Computed values

monoclinic Sc2Co3CuAu3 (space group No. 8) | MACE-MPA-0 (machine-learned potential) (remark: doubtful: the cell and its end members may not have kept one structure) | energy of mixing ΔE_mix (reference states: Sc2Co3Cu4 and Sc2Co3Au4, both in space group Fmmm): -19.17 meV/atom